Simulation summary

Compound  Space group  System  Functional  Result
IrCo2Ni intermetallic  -  (11-20)-cut slab, approx. thickness 8 Å, Ru instead of the outermost Co  DFT-PBEsol  mean distance to the closest neighbouring atom 2.434 Å; thickness excluding van der Waals radii 6.506 Å; nearest-neighbour separation between a substitutional atom and the host film 2.434 Å
Mg6MnGa2 intermetallic  -  (10-10)-cut slab, film thickness ~14 Å, plane indexed on the ordered lattice, In replacing the outermost Ga atoms  DFT-PBEsol  mean distance to the closest neighbouring atom 2.855 Å; thickness excluding van der Waals radii 12.13 Å; nearest-neighbour separation between a substitutional atom and the host film 2.897 Å
NbPtS2Se2  Pm  sheet, 5 layers  r2SCAN+D3(BJ)  mean distance to the closest neighbouring atom 2.457 Å; thickness excluding van der Waals radii 27.12 Å; mean spacing of neighbouring layers 5.942 Å
CoPt3Ni3  -  (010) film, about 7 Å thick (on the ordered crystal's own axes), with Ru for the outermost Pt  DFT-PBEsol  mean distance to the closest neighbouring atom 2.476 Å; thickness excluding van der Waals radii 5.680 Å; nearest-neighbour separation between a substitutional atom and the host film 2.436 Å
Cs2AuBr7 (cesium gold bromide)  I4/mmm  (100) face, 11.9 Å thick film  DFT-HSE06  mean distance to the closest neighbouring atom 2.761 Å; slab thickness between the outermost nuclei 11.69 Å; shortest interatomic distance 2.445 Å
YSc2Ir3 intermetallic  P4/mmm  (110) face, 9.2 Å thick film  DFT-r2SCAN  mean distance to the closest neighbouring atom 2.749 Å; slab thickness between the outermost nuclei 7.511 Å; shortest interatomic distance 2.671 Å
FeCo2 intermetallic  C2/m  (110) face, 3.4 Å thick film  DFT-PBEsol  mean distance to the closest neighbouring atom 2.250 Å; slab thickness between the outermost nuclei 2.406 Å; shortest interatomic distance 2.171 Å
La2AsSe  I4_1/amd  (001) face, 6.1 Å thick film  DFT-r2SCAN  mean distance to the closest neighbouring atom 3.011 Å; slab thickness between the outermost nuclei 3.302 Å; shortest interatomic distance 2.984 Å